{"formula": "oxygen vacancy (V_O) in the vicinity of the SiO₂/GaN(11̄00) interface", "case": "2.2 Å from interface 2 in a-SiO₂, coordinated by 2 Si", "xc": "hybrid DFT (HSE06)", "remark": "one site in one model; this method missed its lab check", "isotropic Si-29 hyperfine coupling of the atom with the most spin (charge state +1) [MHz]": -370.1}
{"formula": "atomic Co adsorbed on Si-terminated CoSi2(111)", "xc": "rev-vdW-DF2", "net Bader charge on the adsorbate [e]": -0.28, "work function change on adsorption (one adsorbate per 1.12 nm²) [eV]": -0.09, "highest harmonic wavenumber of the adsorbate [cm-1]": 217}
{"formula": "the third intermediate in the aqueous cleavage of the Si-O bond of Si(OH)2F-OSi(OH)3 (a cluster model of SiO2) by water (helped by H2SO4)", "case": "3 further explicit waters, etchant at 1 mol/L, its parts already together, associative path; at this point: adduct", "xc": "ωB97M-V/SMD//B3LYP-D4", "Si-O Wiberg bond order (bond to the leaving group)": 0.35, "intrinsic atomic orbital charge on the central Si [e]": 1.95, "intrinsic atomic orbital charge on the leaving O [e]": -0.84}
{"formula": "gaseous SiH(OMe)⁺", "case": "doublet, cation of: hydrido(methoxo)silicon", "xc": "ωB97X-D3(BJ)", "zero-point energy [eV]": 1.339, "lowest harmonic wavenumber [cm-1]": 80, "highest harmonic wavenumber [cm-1]": 3222}
{"formula": "Ti-site-substituted SrTiO₃ in the perovskite structure (1 Zr per 4 f.u.)", "case": "P4 phase, (001) film, biaxial strain of -3%, a ≤ b in pseudocubic notation", "xc": "DFT (PBEsol)", "remark": "not checked against measurements; for one orientation of the dopants", "lattice constant a [Å]": 3.829, "lattice constant b [Å]": 3.829, "lattice constant c [Å]": 4.077, "volume per formula unit [Å³]": 59.77, "mean bond angle at the anions that join octahedra [degrees]": 165.8}
{"formula": "H₂Se/Si(111):H, with each top-layer Si bonded to a single H", "case": "undissociated, 0.87 molecules/nm²", "xc": "HSE06-D3//r2SCAN+rVV10", "remark": "not checked against measurements", "adsorption energy (negative if bound) [eV]": -0.20}
{"formula": "Cl substituting for Al at the coincidence interface of Al3Sc(111) with Ta-terminated WC-type TaN(0001)", "case": "substituting for Al 1.1 Å from the interface plane, one solute atom per 0.87 nm², matched at 1:4 surface cells, rotated by 0°, TaN strained by -1.6% and -1.6%", "xc": "DFT (r2SCAN)", "remark": "not checked against measurements; an idealized interface, with no sites tried inside the TaN", "segregation energy from a substitutional site in bulk Al3Sc (negative if bound) [eV]": 0.21}
{"formula": "gaseous Zr(MeCp)Me⁻", "case": "quartet, anion of: methyl(methylcyclopentadienyl)zirconium", "xc": "ωB97M-V//ωB97X-D3(BJ)", "remark": "a ground state's spin is unsure", "electronic energy of the doublet relative to the quartet [eV]": -0.17}
{"formula": "wurtzite-type AlN doped with titanium on 2.08% of the cation sites and carbon on 2.08% of the anion sites", "case": "fully relaxed Al₄₇TiCN₄₇ supercell, one special quasi-random structure", "xc": "hybrid DFT (HSE06)", "remark": "not checked against measurements", "lattice constant a [Å]": 3.114, "lattice constant c [Å]": 4.967}
{"formula": "6-atom Ir cluster on the bare RuAl(110) surface", "case": "most favorable adsorption geometry found, cluster unreacted with the surface", "xc": "RPBE", "remark": "the same calculation in r2SCAN+rVV10 missed its lab check; a larger cell may hold a lower, longer shape", "binding energy per atom against isolated adatoms (positive if bound) [eV]": 0.65, "energy to detach one atom as an isolated adatom [eV]": 1.13, "energy per atom relative to the bulk metal [eV]": 0.57, "binding energy per atom against free atoms (positive if bound) [eV]": 5.96, "energy to split into adsorbed clusters of 4 and 2 atoms [eV]": 1.19, "energy to split into adsorbed clusters of 3 and 3 atoms [eV]": 1.36}
{"formula": "H interstitial near the HfO₂–Si(001) interface", "case": "2.2 Å into the amorphous HfO2 from interface 1, the upper (001) face of Si against HfO2, bonded to 1 O at charge +1, bonded to 1 Hf + 1 Si at charge -1", "xc": "DFT (r2SCAN)", "remark": "one site in one model; one charge is only metastable; its depth differs with its charge; the same calculation in HSE06 missed its lab check", "transition level above valence band of Si (+1/-1) [eV]": 1.04}
{"formula": "monoclinic InGaZnO₄ (indium gallium zinc oxide)", "sg": "#10", "case": "tin on the gallium site neighboring fluorine in an interstitial position (Sn(Ga)–Fᵢ), Ga and Zn ordered in rows, charge +1, spin 1/2, about Cs symmetry, nucleus: Zn with 4 O at 1.96 to 1.99 Å, 3.53 Å from the atom with the most spin, mean of 2 alike", "xc": "DD-PBE0 on HSE06 geometries", "quadrupole coupling eQVzz/h of ⁶⁷Zn [MHz]": 7.91, "net spin on the atom (in its Voronoi cell) [electrons]": 0.004}
{"formula": "amorphous mixed oxide of indium, gallium and zinc in the atomic proportions 1:2:1", "case": "O atom (neighbours In at 2.05 Å (which has 6 O), In at 2.10 Å (5 O), In at 2.19 Å (6 O), In at 2.28 Å (5 O)), pristine structure from quench run 3", "xc": "HSE06 ΔSCF on r2SCAN geometries", "remark": "not checked against measurements; a learned potential made the glass", "core-level O 1s binding-energy shift (relative to its element's mean in the defect-free film) [eV]": -0.20}
{"formula": "I substituting for one Ru atom at a depth of 0.7 Å in Ru(101̄0)", "case": "optimized geometry has I off its nominal site", "xc": "rev-vdW-DF2", "height of I above the clean surface's top atoms [Å]": 1.19, "displacement of I from the lattice site [Å]": 1.87, "distance from I to the nearest Ru [Å]": 2.81, "Bader charge of I [e]": -0.13, "largest displacement of a host atom [Å]": 0.05}
{"formula": "amorphous In-Ga-Zn oxide (In:Ga:Zn = 1:1:2)", "case": "In atom (with a share of the trapped electrons; neighbours O at 2.16, 2.18, 2.19 and 2.38 Å; nearest metal In at 2.86 Å; 2.07 Å from the defect) at an O vacancy holding one H (charge -1; as H on metal; the missing O was bonded to 1 In, 1 Ga and 2 Zn; nearest metals In at 1.7 Å, In at 2.1 Å, Zn at 2.2 Å, Ga at 2.7 Å and Zn at 3.2 Å)", "xc": "HSE06 ΔSCF on r2SCAN geometries", "remark": "not checked against measurements; a learned potential made the glass; metals trap two of the electrons, and in HSE06 such forms are almost never as stable as charge +1; includes a lasting rearrangement of the glass; without the cell's charged background, about 0.2 eV higher per unit of positive charge", "core-level In 3d binding-energy shift (relative to its element's mean in the defect-free film) [eV]": -0.40}
{"formula": "dehydrated amorphous SiO₂ surface exposing strained silicon atoms and bearing 1.4 free OH groups per square nanometer", "case": "O atom (bonded to C, and to Si of the surface) of intact adsorbed HCOOH, adsorbed at an areal density of 0.69/nm²", "xc": "r2SCAN ΔSCF on r2SCAN+rVV10 geometries", "remark": "its lab check passed, but had no case like this; one small patch, and a learned potential made the glass; the surface is metastable, as it has a lower form; at best metastable, as a reacted form is lower", "initial-state part of the O 1s shift (relative to the substrate's own line) [eV]": 2.72}